Computed values

| Compound | Symmetry | Functional | Result |
|---|---|---|---|
| InOSr3 | C2/m, No. 12 | r²SCAN+rVV10 | interband contribution to ε2 at 0.5 eV 39; interband contribution to ε2 at 0.75 eV 35; interband contribution to ε2 at 1 eV 21; interband contribution to ε2 at 1.25 eV 13; interband contribution to ε2 at 1.5 eV 8.4; interband contribution to ε2 at 2 eV 5.7 |
| La2Al3Si4 | Cmce | r2SCAN | interband contribution to ε2 at 3 eV 22; interband contribution to ε2 at 5 eV 8.1 |
| Al2MgNiRh4 | P4/mmm, No. 123 | r2SCAN | interband contribution to ε2 at 3 eV 13; interband contribution to ε2 at 5 eV 4.5 |
| Hf2InNTi | P4/mmm, No. 123 | r2SCAN | interband contribution to ε2 at 3 eV 18; interband contribution to ε2 at 5 eV 9.4 |
| InSbSc2 | I-4m2, No. 119 | r2SCAN | interband contribution to ε2 at 3 eV 18; interband contribution to ε2 at 5 eV 8.4 |
| Bi2Cu2LaO4Se2 | I4/mmm, No. 139 | r²SCAN+rVV10 | interband contribution to ε2 at 3 eV 3.0; interband contribution to ε2 at 5 eV 6.4 |
| Mg2Rh3Sn2 | R-3m | r2SCAN | interband contribution to ε2 at 3 eV 7.7; interband contribution to ε2 at 5 eV 7.3 |
| C3Hf6N2O | C2/m, No. 12 | r2SCAN | interband contribution to ε2 at 0.5 eV 58; interband contribution to ε2 at 0.75 eV 45; interband contribution to ε2 at 1 eV 24; interband contribution to ε2 at 1.25 eV 13; interband contribution to ε2 at 1.5 eV 8.8; interband contribution to ε2 at 2 eV 5.9 |
| Ca2GaNi2 | Immm, No. 71 | r2SCAN | interband contribution to ε2 at 3 eV 11; interband contribution to ε2 at 5 eV 3.5 |
| PtCu4Au | Pmmm | r2SCAN | interband contribution to ε2 at 0.5 eV 88; interband contribution to ε2 at 0.75 eV 59; interband contribution to ε2 at 1 eV 30; interband contribution to ε2 at 1.25 eV 21; interband contribution to ε2 at 1.5 eV 18; interband contribution to ε2 at 2 eV 16 |
| Y2HfZn6 | P6/mmm | r2SCAN | interband contribution to ε2 at 0.5 eV 65; interband contribution to ε2 at 0.75 eV 34; interband contribution to ε2 at 1 eV 20; interband contribution to ε2 at 1.25 eV 23; interband contribution to ε2 at 1.5 eV 23; interband contribution to ε2 at 2 eV 12 |
| CsCl-type LaCd | Pm-3m | r2SCAN | interband contribution to ε2 at 0.5 eV 27; interband contribution to ε2 at 0.75 eV 32; interband contribution to ε2 at 1 eV 35; interband contribution to ε2 at 1.25 eV 32; interband contribution to ε2 at 1.5 eV 23; interband contribution to ε2 at 2 eV 18 |
| Ge2LaNi3 | P6_3/mmc, No. 194 | r2SCAN | interband contribution to ε2 at 3 eV 9.0; interband contribution to ε2 at 5 eV 7.7 |
| Ca2PdZn3 | R-3m, No. 166 | r2SCAN | interband contribution to ε2 at 3 eV 4.8; interband contribution to ε2 at 5 eV 5.1 |
| Mg2RuSc3 | Cmmm, No. 65 | r2SCAN | interband contribution to ε2 at 0.5 eV 79; interband contribution to ε2 at 0.75 eV 52; interband contribution to ε2 at 1 eV 28; interband contribution to ε2 at 1.25 eV 20; interband contribution to ε2 at 1.5 eV 22; interband contribution to ε2 at 2 eV 21 |
| MgPd9In2 | P4/mmm | r2SCAN | interband contribution to ε2 at 3 eV 9.4; interband contribution to ε2 at 5 eV 5.0 |